Calculated properties

rhombohedral ordered AlP₀.₄Sb₀.₆ (R3m)
functional: GAM
average electron effective mass: 0.16 mₑ

Zr6Cr3CuIr2 (Cmmm)
functional: DFT (r2SCAN)
remark: without LO-TO splitting
highest Γ-point phonon frequency: 227 1/cm

hexagonal AgRhO₂ (P6₃/mmc), with the lattice vectors of AuRhO₂
functional: DFT (r2SCAN)
calculated direct band gap: 1.234 eV

MgRh2NiC (P4/mmm), -1.6% biaxial strain in the (110) plane
functional: OFR2
D(E) averaged from about 0.2 eV below to about 0.2 eV above EF: 0.273 states/eV per atom
strain energy: 7.197 meV atom⁻¹
average in-plane normal stress (+ tensile, − compressive): -5.828 GPa

tetragonal CdZnOS (P4/nmm)
functional: DFT (PBEsol)
atomic volume: 16.3 Å3/atom

hexagonal ordered AuGa₀.₅Al₀.₅O₂ (P6̄m2)
functional: DFT (r2SCAN)
atomic volume: 11.6 Å3/atom

tetragonal PbBe₄SSe₄ (I4̄m2)
functional: DD-r²SCANH
calculated direct band gap: 1.798 eV

rhombohedral ordered Cd₀.₄Zn₀.₆Se₀.₄Te₀.₆ (R3m)
functional: Stillinger-Weber (force field)
incompressibility: 55 GPa

tetragonal Cu₂GaSi (P4/mmm)
functional: WC
remark: doubtful
mean carrier speed at the Fermi energy: 8.946 10⁵ m/s

monoclinic GaAl₂BAs₄ (Pm)
functional: DFT (PBEsol)
E_f: -0.20 eV atom⁻¹

trigonal MgIr₂Sn₂ (P3̄m1)
functional: RPA@r²SCAN
E_f: -0.37 eV atom⁻¹

tetragonal SrAg₂O₂ (I4₁/amd)
functional: DFT (r2SCAN)
average electron effective mass: 0.87 mₑ